First-principles data

Al13Os4 (P-1, #2), Cd substituting for Al (site 7 of 7), 1 in 26; DFT (PBE); substitution energy E_sub 1.64 eV
AlBN2 (Cm), C substituting for N (site 5 of 6), 1 in 18; rev-vdW-DF2; substitution energy E_sub 3.95 eV
HfZrSi2O8 (I-4, #82), B substituting for Si (site 1 of 2), 1 in 4; DFT (PBE); substitution energy E_sub 4.05 eV
CSi3 (Pm, #6), As substituting for Si (site 9 of 9), 1 in 18; optB86b-vdW (remark: doubtful: it includes the strain energy of another functional's geometry); substitution energy E_sub 1.18 eV
HfZrN2 (P4/nmm, #129), O substituting for N (next to 5 Hf and 1 Zr), 1 in 16; SevenNet-l3i5 (machine-learned potential); substitution energy E_sub -1.15 eV
FeCoNi2B4 (Pm), Al substituting for Fe, 1 in 4; MACE-MPA-0 (machine-learned potential); substitution energy E_sub 0.85 eV
Sb2Se3 (Pnma), As substituting for Se (3-fold site), 1 in 24; PBE+D3(BJ); substitution energy E_sub 1.23 eV
CZTSe (I-42m, #121), S substituting for Se, 1 in 16; DFT (PBEsol); substitution energy E_sub -0.22 eV
hexagonal Li3P (P63/mmc), Se substituting for P, 1 in 6; DFT (r2SCAN) (remark: doubtful); substitution energy E_sub -0.21 eV
TaMoS4 (Pmmn), As substituting for S (next to 1 Mo and 2 Ta), 1 in 16; PET-OMAD-S (machine-learned potential) (remark: doubtful: it includes the strain energy of another functional's geometry); substitution energy E_sub 2.09 eV
MgZn3S2Se2 (P3m1), Cd substituting for Zn (next to 4 Se), 1 in 12; DFT (PBEsol); substitution energy E_sub 0.41 eV
Mg3O2Se (P-3m1, #164), F substituting for O, 1 in 8; DFT (PBE); substitution energy E_sub 1.16 eV
RbCdScN2 (Pmm2), K substituting for Rb, 1 in 6; DFT (PBEsol) (remark: doubtful: it includes the strain energy of another functional's geometry); substitution energy E_sub 0.04 eV
Ag2SiTeO6 (R3), Bi substituting for Si, 1 in 4; DFT (PBE) (remark: doubtful: it includes the strain energy of another functional's geometry); substitution energy E_sub 5.81 eV
molybdenum mononitride (P31c, #159), O substituting for N (site 2 of 2), 1 in 16; DFT (r2SCAN); substitution energy E_sub -1.33 eV
ZrSnSe4 (P-3m1), Ga substituting for Sn, 1 in 4; vdW-DF (remark: doubtful: it includes the strain energy of another functional's geometry); substitution energy E_sub 0.47 eV
zinc-blende InAs (F-43m), Ge substituting for As, 1 in 16; DFT (PBE); substitution energy E_sub 1.12 eV
Co2ZrSi2 (I4/mmm, #139), Ga substituting for Si, 1 in 10; DFT (PBE) (remark: doubtful: it includes the strain energy of another functional's geometry); substitution energy E_sub 1.18 eV
GeSb2Se4 (R3m), Bi substituting for Se (next to 3 Ge), 1 in 16; DFT (LDA); substitution energy E_sub 0.93 eV
ZrTiCu2 (Cm), Li substituting for Cu (site 1 of 3), 1 in 12; DFT (r2SCAN) (remark: doubtful: it includes the strain energy of another functional's geometry); substitution energy E_sub 1.08 eV
CdSiN2 (R3m, #160), Ag substituting for Cd, 1 in 7; DFT (PBE); substitution energy E_sub 0.99 eV
double perovskite Ba2LiOsO6, Bi substituting for Os, 1 in 4; revPBE (remark: doubtful: it includes the strain energy of another functional's geometry); substitution energy E_sub 3.30 eV
TaSiC2 (R3m, #160), N substituting for C (next to 3 Si and 1 Ta), 1 in 14; PET-MAD-S 1.6 (machine-learned potential); substitution energy E_sub -1.08 eV
fluorite-type cobalt disilicide (Fm-3m, #225), Pt substituting for Co, 1 in 8; PET-OMat-S (machine-learned potential); substitution energy E_sub -0.06 eV